Simulation summary

Q: What does r2SCAN with HSE06 band edges give for Ho_Ba in barium nitride hydride (space group R-3m, No. 166) (remark: further charges may be stable; 4f levels left out)?
A: The E_c − ε(0/+) is 0.00 eV.

Task: estimate the r2SCAN with HSE06 band edges result for Li_Sr in BaSr₄Au₂O₈ (barium strontium gold oxide) (space group I4/mmm, No. 139) (remark: further charges may be stable).
Answer: PL FWHM (300 K, electron capture, initial charge 0) 0.52 eV

Task: estimate the DFT (r2SCAN) result for a (1 0 0)-oriented intermetallic Sc₆Pd₇Al₁₆ surface (space group Fm-3m, No. 225) (top layer 4 Al, then Sc₄Pd₃).
Answer: work function 4.23 eV

Task: estimate the hybrid DFT (HSE06) result for V_Nd in BaNdGaO₄ (barium neodymium gallium oxide) (space group P2₁2₁2₁, No. 19) (remark: 4f levels left out).
Answer: ε(2+/3+) − E_v 0.62 eV and E_c − ε(2+/3+) 4.85 eV

Task: estimate the r2SCAN+rVV10 result for CeCu₂Cl₆ (cerium copper chloride) (space group R3, No. 146).
Answer: layer exfoliation energy 14.8 meV/Å², E_exfol/atom 59 meV per atom, ionisation energy I of the free-standing layer 6.54 eV, 1L electron affinity 5.93 eV and layer thickness d (between outermost atomic centres) 3.17 angstrom

Q: What does DFT (r2SCAN) give for a (0 0 1)-oriented Y211 surface (space group Pnma, No. 62) (top layer Cu, then 2 O)?
A: The m_loc of the uppermost Cu sites is 0.44 μB.

Q: What does hybrid DFT (HSE06) give for Sn_As in monoclinic arsenic triselenide (site 4e at 0.37 0.2 0.76)?
A: The zero-phonon line energy E_ZPL for capture of an electron by the defect with charge 0 is 1.23 eV, the relaxation energy for electron capture in charge state 0 is 0.42 eV, the average phonon energy for electron capture in charge state 0 is 17 meV, the lower bound on the Huang–Rhys factor S for electron capture in charge state 0 is 24.6, the classical ΔE_b for nonradiative electron capture at charge 0 is 0.40 eV and the PL peak position for radiative electron capture by the 0 charge state is 0.81 eV.

Task: estimate the r2SCAN with HSE06 band edges result for N_O in Ag₃BiO₃ (silver bismuth oxide) (space group I4₁, No. 80) (site 8b at 0.04 0.91 0.66).
Answer: ε(−/0) − E_v 1.10 eV and E_c − ε(−/0) 1.52 eV

Q: What does hybrid DFT (HSE06) give for the (130) surface of SrLuCuSe3 (space group Cmcm) (ending in Cu over SrSe, from the bulk band edges)?
A: The electron affinity χ is 2.64 eV.

Q: What does r2SCAN with HSE06 band edges give for In on Al's site in alpha-Al2O3 (space group R-3c)?
A: The ε(−/0) − E_v is 7.53 eV, the E_c − ε(−/0) is 0.56 eV, the ε(2−/−) − E_v is 7.53 eV and the E_c − ε(2−/−) is 0.56 eV.

Task: estimate the r2SCAN with HSE06 band edges result for Se_Al in ordered AgAlSe₀.₅S₁.₅ (space group C2, No. 5).
Answer: no. of unpaired e⁻ (charge +1) 0.00, no. of unpaired e⁻ (charge 0) 1, no. of unpaired e⁻ (charge -1) 0.00, no. of unpaired e⁻ (charge -2) 1 and no. of unpaired e⁻ (charge -3) 0.00

Q: What does hybrid DFT (HSE06) give for a (0 0 1)-oriented YbHCl surface (space group P4/nmm, No. 129) (top layer Cl, then Yb, from the bulk band edges)?
A: The VBM depth below vacuum is 4.90 eV.

Q: What does DFT (r2SCAN) give for a chemically disordered alloy of Rh₀.₀₈₃Ga₁.₉₁₇Se₃ (space group Cc, No. 9)?
A: The average volume per atom is 25.1 Å^3/atom.

Task: estimate the r2SCAN+rVV10 result for a (1 0 0)-oriented C₂₀H₂₆O₁₆Zn₂ surface (space group P-1, No. 2) (top layer Zn, then O, from the bulk band edges).
Answer: electron affinity χ 3.47 eV

Q: What does DFT (r2SCAN) give for a (1 1 3)-oriented intermetallic Co₃Ni₈ surface (space group C2/m, No. 12) (top layer Co₃Ni₈, then Co₃Ni₈)?
A: The work function is 4.95 eV.

Q: What does r2SCAN with HSE06 band edges give for Oᵢ in BaLa₂O₄ (barium lanthanum oxide) (space group Fd-3m, No. 227) (in the growth that favours it most)?
A: The defect formation energy of the +2 charge state for E_F at the valence band edge is 0.59 eV, the defect formation energy of the +1 charge state for E_F at the valence band edge is 0.37 eV, the defect formation energy of the 0 charge state for E_F at the valence band edge is 1.00 eV, the defect formation energy of the -1 charge state for E_F at the valence band edge is 3.56 eV and the defect formation energy of the -2 charge state for E_F at the valence band edge is 5.60 eV.

Q: What does hybrid DFT (HSE06) give for N on O's site in BaIn2O4 (space group P21/m) (site 2e at 0.15 0.25 0.07) (remark: further charges may be stable)?
A: The ε(0/3+) − E_v is 1.29 eV, the E_c − ε(0/3+) is 2.42 eV, the ε(−/0) − E_v is 1.70 eV and the E_c − ε(−/0) is 2.00 eV.

Q: What does DFT (r2SCAN) give for a (1 1 0)-oriented TmWO₄Cl surface (space group P-1, No. 2) (top layer O, then Cl and W, from the bulk band edges) (remark: 4f levels left out)?
A: The electron affinity χ is 4.74 eV.

Q: What does DFT (r2SCAN) give for a chemically disordered alloy of Fe₀.₂₆₇Co₀.₇₃₃Al (space group Pm-3m, No. 221)?
A: The average sphere-integrated spin moment magnitude per Co atom is 0.07 μB and the average sphere-integrated spin moment magnitude per Fe atom is 0.55 μB.

Task: estimate the r2SCAN with HSE06 band edges result for Li_Sr in β-strontium orthosilicate (space group P2₁/c, No. 14) (site 4e at 0.31 0.16 0.08) (remark: further charges may be stable).
Answer: zero-phonon line energy E_ZPL for capture of an electron by the defect with charge 0 4.87 eV, relaxation energy for electron capture in charge state 0 1.48 eV, average phonon energy for electron capture in charge state 0 62 meV, lower bound on the Huang–Rhys factor S for electron capture in charge state 0 24.0, classical ΔE_b for nonradiative electron capture at charge 0 1.95 eV and PL peak position for radiative electron capture by the 0 charge state 3.40 eV

Q: What does DFT (r2SCAN) give for a chemically disordered alloy of La₀.₇₅Y₁.₂₅O₃ (space group Ia-3, No. 206)?
A: The heat of formation is -3.78 eV/atom.

Q: What does DFT (r2SCAN) give for the (100) surface of Ba8CuIn2 (space group C2/m) (ending in half a plane of Cu over Ba)?
A: The tensile surface stress τ averaged over in-plane directions is 0.3 N/m.

Q: What does hybrid DFT (HSE06) give for Dy on Hg's site in Mg2HgTe3 (space group Cc) (remark: 4f levels left out)?
A: The ε(−/+) − E_v is 1.78 eV and the E_c − ε(−/+) is 0.29 eV.

Q: What does DFT (r2SCAN) give for the (0 1 1) surface plane of Y₅Pd₄Si₆ (yttrium palladium silicide) (space group Immm, No. 71) (top layer Pd, then Si)?
A: The work function is 4.01 eV.

Q: What does r2SCAN with HSE06 band edges give for Mg_Zn in MgZn₂Se₃ (magnesium zinc selenide) (space group Cc, No. 9) (site 4a at 0.0 0.25 0.5, in the growth that favours it most)?
A: The defect formation energy of the 0 charge state for E_F at the valence band edge is 0.03 eV.

Task: estimate the r2SCAN+rVV10 with HSE06 band edges result for Li_Sr in SrMg₂Sb₂ (strontium magnesium antimonide) (space group P-3m1, No. 164) (in the growth that favours it most).
Answer: defect formation energy of the 0 charge state for E_F at the valence band edge 1.04 eV and defect formation energy of the -1 charge state for E_F at the valence band edge 1.08 eV

Task: estimate the DFT (r2SCAN) result for a (1 0 2)-oriented ordered CuIn₀.₅Al₀.₅S₂ surface (space group I-42m, No. 121) (top layer S, then Cu₂InAlS₂, from the bulk band edges).
Answer: electron affinity χ 4.45 eV

Task: estimate the DFT (r2SCAN) result for a (1 0 1)-oriented D022 titanium trialuminide surface (space group I4/mmm, No. 139) (top layer Al, then Al and Ti and, on the other side, top layer Al, then Ti).
Answer: average surface energy 2.01 J/m2 and half the trace of the mean surface stress tensor (tensile positive) 1.5 N/m

Q: What does DFT (r2SCAN) give for migration of the Fe interstitial in bixbyite scandium oxide (q=+1, unpaired electrons: 3) (remark: this method missed its lab check)?
A: The 3D migration barrier is 1.28 eV.

Q: What does DFT (r2SCAN) give for a (0 0 1)-oriented intermetallic EuPdCd surface (space group Pnma, No. 62) (top layer Eu, then Pd)?
A: The tensile surface stress τ averaged over in-plane directions is 0.5 N/m.

Task: estimate the DFT (r2SCAN) result for a (1 0 1)-oriented intermetallic Ti₂VPd surface (space group P4/mmm, No. 123) (top layer V, then Ti).
Answer: work function 3.55 eV

Task: estimate the hybrid DFT (HSE06) result for Si_B in Li₆Ho(BO₃)₃ (space group P2₁/c, No. 14) (site 4e at 0.06 0.62 0.69) (remark: 4f levels left out).
Answer: ε(−/+) − E_v 4.59 eV and E_c − ε(−/+) 2.00 eV